When the (11-20) surface of In4AlP4Sb [Cm] (8.4 Å film) is calculated with DFT (PBEsol), the surface energy is 0.5 J/m².
When a monoclinic NbWMo₂C₂(001) slab [#4] (t_film = 18.2 Å) is calculated with optB88-vdW (remark: doubtful: it includes the strain energy of another functional's geometry), the surface energy is 3.3 J/m².
We ran hybrid DFT (HSE06) on a tetragonal BaNiRuGe₂(100) slab [#119] (t_film = 4.0 Å) (remark: doubtful: it includes the strain energy of another functional's geometry) and found that its surface energy is 1.2 J/m².
We ran r²SCAN+D3(BJ) on the (100) surface of KCaBrI2 [P21/m] (17.5 Å film) (remark: doubtful: it includes the strain energy of another functional's geometry) and found that its surface energy is 0.3 J/m².